Calculated properties

formula & space group & case & theory & remark & result \\
\hline
orthorhombic IrSi & Pnma & MnP-type, b < a < c, (101)[010] shear, all other stress components relaxed & r2SCAN & - & G (small strain) 114 GPa \\
α-quartz SiO₂(0001) at a geminal silanol density of 9.7 nm⁻² & - & reaction O-H* + AlMe3 → O-AlMe2* + CH4 (first ligand exchange), 1.44 nm² slab cell & transition-state theory on HSE06-D3(BJ)//r²SCAN+rVV10 & r2SCAN+rVV10 missed its lab check on barriers & log10 of the reaction rate per free site in s⁻¹ from the gas at 1 Torr and 100 °C 4.5; log10 of the reaction rate per free site in s⁻¹ from the gas at 1 Torr and 200 °C 3.3; log10 of the reaction rate per free site in s⁻¹ from the gas at 1 Torr and 300 °C 2.6; log10 of the reaction rate per free site in s⁻¹ from the gas at 1 Torr and 400 °C 2.1; log10(k/s⁻¹) from the adsorbed state at 100 °C 5.3; log10(k/s⁻¹) from the adsorbed state at 200 °C 6.8 \\
Be-doped InSb (F-43m, 2.3×10²⁰ cm⁻³, 1.56% of In sites substituted) & - & neutral dopants in a periodic supercell, undoped r2SCAN+rVV10 lattice parameters & r2SCAN & not checked against measurements & Δ(E_V − E_F) due to SOC for the undoped host with rigid bands at the same hole concentration p 0.124 eV \\
transition state in the aqueous cleavage of the In-O bond of In(OH)2(H2O)-OZn(OH)(H2O)2 (a cluster model of an oxide of In, Ga, Zn or Sn, such as IGZO or ITO) by acid hydrolysis with H3O⁺ & - & 3 further explicit waters, etchant at 1 mol/L, hydrolysis; at this point: In-O breaks and H transfer & ωB97M-V/SMD//B3LYP-D4 & - & Wiberg bond index of the In–O bond to the leaving group 0.10; IAO net charge q(In) of the central atom 1.59 e; leaving-oxygen IAO charge -1.04 e \\
hydroxylated monoclinic ZrO2(-111), with 4.5 bridging OH per nm² & - & surface Zr atom (bonded to 6 O, and to O of the adsorbate; 1.3 Å below the adsorbate-free surface's top heavy atom) beside intact adsorbed H2O2, coverage 0.75 per nm² & r²SCAN ΔSCF on r²SCAN+rVV10 geometries & its lab check passed, but had no case like this; at best metastable, as a reacted form is lower; a bond of the surface opens; less sure for a transition metal in a compound & Zr 3d5/2 binding energy shift relative to the substrate peak 0.32 eV; Zr 3d5/2 initial-state shift vs. the substrate line 0.22 eV; core-hole screening contribution to the Zr 3d5/2 BE shift relative to the substrate signal 0.10 eV \\
reaction of Ti(CH₃O)₂Br₂ with CH₃OH to form Ti(CH₃O)₃Br and HBr in the gas phase & - & - & ωB97M-V//ωB97X-D3(BJ) & - & Eckart tunneling correction factor for the highest transition state at 100 °C 1; Eckart tunneling correction factor for the highest transition state at 200 °C 1; Eckart tunneling correction factor for the highest transition state at 300 °C 1; Eckart tunneling correction factor for the highest transition state at 400 °C 1 \\
thermal Ir ALD on Ir(100) using CpIr(CO)2 followed by N₂H₄ & - & doses: 10 Pa for 2 s then 100 Pa for 10 s, with 5 s purges & a mean-field microkinetic model on r²SCAN+rVV10//rev-vdW-DF2 (worse than guessing on published processes) & this model missed its lab check; the precursor already loosens a ligand as it lands; the model has no sink for the precursor's carbon, so any that stays limits growth; no sign that the precursor is stable & high-temperature end of the ALD window for a scan from 50 to 400 °C 400 °C \\
CH₃CH(CH₃)OH(ads) → CH₃CH(CH₂)OH(ads) + H(ads) on Mo(110) at a (CH₃)₃CN precoverage of 2.9 nm⁻² & - & simulation cell of 1.75 nm² in the surface plane & rev-vdW-DF2 & this method missed its lab check on clean surfaces' barriers & intrinsic activation energy of the surface step, from the adsorbed reactant 0.77 eV; transition-state energy relative to the gas-phase reactant 0.31 eV \\
hexagonal Ru & P6₃/mmc & Os replacing Ru at the coherent twin interface with (101̄1) twin plane & RPBE on r²SCAN geometries & not checked against measurements & E_seg at the tighter in-plane site of the fault, negative for binding 0.010 eV \\
clean (110)-oriented GaAs surface & - & reaction AsH3(g) → AsH2* + H* (dissociative adsorption; AsH2 goes to the Ga atom and H to the Sb atom) at two bonded surface atoms (bare Ga and bare Sb), 1.35 nm² slab cell & r²SCAN+rVV10 & not checked against measurements & pre-reaction adsorption energy, negative when bound -0.67 eV; energy change on going from the separated reactants to the product -0.10 eV; reaction energy at the most stable site found, from separated reactants to product -0.61 eV \\
amorphous In-Ga-Zn oxide (In:Ga:Zn = 1:4:1) & - & Ga atom (neighbours O at 1.86, 1.93, 1.94, 2.04 and 2.26 Å; H at 1.85 Å; nearest metal Zn at 2.84 Å; 1.85 Å from the defect) at an O vacancy holding one H (charge 0; as H on metal; the missing O was bonded to 2 Ga; nearest metals Ga at 1.7 Å, Ga at 2.1 Å, Ga at 2.7 Å, Zn at 2.8 Å and Zn at 3.1 Å) & r2SCAN & a learned potential made the glass; it may ionize in a larger cell; this form is never the stable one in HSE06 & N_s↑ − N_s↓ in the atom's PAW sphere 0.016 electrons; p-electron spin moment of the atom within its PAW sphere 0.021 electrons; d component of the site-projected spin magnetisation (PAW sphere) 0.009 electrons \\
cubic Au & Fm3̄m & Mo(Au) & RPBE on r²SCAN geometries & - & magnetic moment on the Mo atom 2.02 μ_B \\
aqueous cleavage of the Si-O bond of Si(C(CH3)3)(OH)2-OSiH3 (a cluster model of a low-k film or a silane's monolayer) by acid hydrolysis with H3O⁺ & - & with 3 extra explicit water molecules and 1 M etchant, via an associative route & ωB97M-V/SMD//B3LYP-D4 & this method missed its lab check; probably too high, as the hydronium must stay beside the bond & gas-phase electronic term ΔE‡_gas of the Gibbs energy of activation at 25 °C -9.8 kJ mol⁻¹; solvation part of ΔG_act (continuum model, T = 25 °C) 37.6 kJ mol⁻¹; zero-point vibrational energy (ZPVE) contribution to the Gibbs energy of activation at 25 °C 12.9 kJ mol⁻¹; thermal enthalpy contribution to ΔG‡ at 25 °C -6.4 kJ mol⁻¹; activation entropy term −TΔS‡ at 25 °C 68.6 kJ mol⁻¹ \\
bare β-Si3N4(0001) & - & surface N atom (bonded to 3 Si, and to Si of the adsorbate; 0.1 Å below the adsorbate-free surface's top heavy atom) beside intact adsorbed SiH(NMe2)3, coverage 0.67 per nm² & r²SCAN on r²SCAN+rVV10 geometries & the surface is metastable, as it has a lower form; at best metastable, as a reacted form is lower & Bader atomic charge q(N) in the electronic ground state -2.32 e; net Bader charge of the core-ionized nitrogen atom, core-hole charge included -1.76 e \\
2H-WS₂ & P6₃/mmc & N(S)-Va(W) complex, 2H polytype, at the measured lattice, charge 0, Cs symmetry, local vibrational mode: the 2nd highest of 2 & HSE06 & - & harmonic frequency ω 503 cm-1 \\
fluorinated alpha-Al₂O₃(0001), 15.3 F/nm² & - & ligand transfer F* + AlCl(CH3)2 → CH3* + AlFCl(CH3), which hands CH3 to a top Al atom (originally bonded to 3 O and 3 F; already with 1 CH3 in place of as many F), lateral cell area of 1.37 nm² & r²SCAN+rVV10 & other bonds change too & ZPE correction to the activation energy from the adsorbed state -0.01 eV; zero-point energy correction to the transition-state energy, relative to the separated reactants 0.00 eV \\
reaction ScCp2Cl* → ScCp2* + Cl* on Al/Sc-terminated Al3Sc(111) precovered with 10.3 H per nm² & - & simulation cell of 2.03 nm² in the surface plane & r²SCAN+rVV10//rev-vdW-DF2 & the same calculation in rev-vdW-DF2 missed its lab check on clean surfaces' barriers; any barrier to entering the layer is left out & transition-state energy relative to the gas-phase reactant -0.46 eV \\
polar orthorhombic ZrO₂ (space group 29) with a cation-site Sn fraction of 6.25% & - & film orientation (001), biaxial strain 0%, one Zr₃₀Sn₂O₆₄ SQS, switching path: uniform, via tetragonal & r2SCAN & not checked against measurements & energy barrier for polarization reversal 42.9 meV per formula unit; energy of the polarization-reversed state with respect to the starting state, for a fixed dopant arrangement 1.3 meV per formula unit; P_s = ΔP/2 along the c axis 48.6 μC/cm² \\
unsupported (011) nanosheet comprising 8 cationic layers of orthorhombic Pca21-Hf₀.₅Zr₀.₅O₂ & - & polarized along c, alternating planes of hafnium and zirconium, F⁻ attached to the positive face and fluorine substituted for oxygen on the negative face, 2 of each per 37 Å² & r²SCAN+rVV10 & not checked against measurements; it may have no barrier to the lower form; only metastable & E_vac(P+ face) − E_vac(P− face) 0.22 eV \\
gas-phase ligand-exchange reaction PtH₂F₄ + SiH₄ → PtH₃F₃ + SiH₃F & - & - & ωB97M-V//ωB97X-D3(BJ) & not checked against measurements; a species has a lower, rearranged form; strong spin-orbit coupling is left out & ΔH_rxn at 298 K 134.7 kJ mol⁻¹; ΔG of reaction at 100 °C and 1 bar 125.0 kJ mol⁻¹; ΔG of reaction at 200 °C and 1 bar 122.5 kJ mol⁻¹; ΔG of reaction at 300 °C and 1 bar 120.1 kJ mol⁻¹; ΔG of reaction at 400 °C and 1 bar 117.6 kJ mol⁻¹ \\
a-Ga-Zn-O (cation ratio Ga:Zn = 1:2) & - & Zn atom (bonded to 3 O at 1.88 to 1.95 Å), no defects, quench #4 & r2SCAN & such values missed their lab check; a learned potential made the glass & QCC C_Q for Zn-67 52.3 MHz; quadrupole asymmetry parameter η 0.31 \\
subsurface interstitial H under the Si-terminated MnP-type RhSi(011) surface & - & axes b < a < c, the most weakly bound atom of an adsorbed layer of 10.1 H atoms/nm² (8 per cell), with the others left on the surface, most stable site 2.15 to 4.3 Å deep & RPBE on rescaled rev-vdW-DF2 geometries & the same calculation in rev-vdW-DF2 missed its lab check on pure metals & energy difference ΔE with respect to H at the surface adsorption site 1.08 eV \\
the reaction Ru(tmm)(CO)3* → Ru(CH2C(CH)CH2)(CO)3* + H* on Al-terminated RuAl(100) precovered with 16.1 H per nm² & - & 1.61 nm² cell, tmm: trimethylenemethane & r²SCAN+rVV10//rev-vdW-DF2 & the same calculation in rev-vdW-DF2 missed its lab check on clean surfaces' barriers & intrinsic activation energy of the surface step, from the adsorbed reactant 1.76 eV; E_TS(covered) − E_TS(clean), both relative to the gas phase -0.90 eV \\
single He atom inserted into amorphous MoN & - & averaged over cells, highest saddle of the easiest percolating path & r2SCAN & a learned potential made the glass & shortest He–host distance 1.83 Å; helium coordination number 5 \\